According to PBEsol, a (100)-oriented surface of YCo2Ga2 intermetallic in I4/mmm (film 4.0 angstroms in thickness) has a specific surface energy of 1.6 J/m2.